DFT results

a free-standing (001) film of 6 cation layers cut from monoclinic (P21/c) Hf0.5Zr0.5O2, Hf and Zr in alternate planes, with 4 H2O taken up on each face per 27 Å² cell by r2SCAN+rVV10 (remark: not checked against measurements; some molecules are loosely bound and turn easily; sensitive to the arrangement of H) -> mean d(M–O_2c) on the lower-E_vac face 2.03 angstrom, average Bader charge Q_B of oxygen with 2 neighbouring cations at the face where the vacuum level is lower -1.28 e
a free-standing (110) film of 4 cation layers cut from rutile (P42/mnm) GeO2, 2×1 cell, with 1 × (O added as a peroxide) on each face per 36 Å² cell by r2SCAN+rVV10 (remark: not checked against measurements) -> mean bond length of surface oxygen with 2 cation neighbours 1.79 angstrom, average Bader charge on surface O atoms bonded to 2 cations -1.19 e, mean bond length of surface oxygen with 3 cation neighbours 1.92 angstrom, average Bader charge on surface O atoms bonded to 3 cations -1.26 e, mean bond length of peroxide O bound to 1 cation (at the surface) 1.94 Å, mean Bader charge of peroxide O bound to 1 cation (at the surface) -0.52 e
isolated slab of 10 cation layers cleaved from bulk rutile TiO2 (P42/mnm) along the (001) plane, 2×2 supercell, 3 × (O adsorbed as peroxide) per 84 Å² cell on each surface by r2SCAN+rVV10 (remark: not checked against measurements) -> mean bond length of surface oxygen with 2 cation neighbours 1.84 angstrom, average Bader charge on surface O atoms bonded to 2 cations -1.09 e, mean bond length of peroxide O bound to 1 cation (at the surface) 1.87 Å, mean Bader charge of peroxide O bound to 1 cation (at the surface) -0.52 e, surface peroxide O mean bond length, 2-fold cation coordination 2.03 angstrom, mean net atomic charge (Bader) of peroxo O with 2 cation nearest neighbours at the surface -0.66 e